crystal  space group  case  observed  theory  result
pyrite-type PbO<sub>2</sub>  -  -  PbO2 (β, P42/mnm): density = 9.33 g/cm³  DFT (r2SCAN)  unit-cell edge length a 5.367 Å; D<sub>calc</sub> 10.28 g/cc; mean nearest-neighbour distance 2.191 Å
SrPd<sub>2</sub>In  P6<sub>3</sub>/mmc  uniaxial strain ε = -1% along [11-20]  -  DFT (r2SCAN)  mean transverse strain ε<sub>trans</sub> 0.365 %
Na<sub>2</sub>YLiI<sub>5</sub>Br  P1  -  -  hybrid DFT (HSE06)  minimum optical phonon frequency ω<sub>min</sub> at the Γ point (imaginary modes negative) 30.78 1/cm
Pd<sub>2</sub>PtAl  P4/mmm  -  -  DFT (LDA)  mean atomic volume 14 Å^3/atom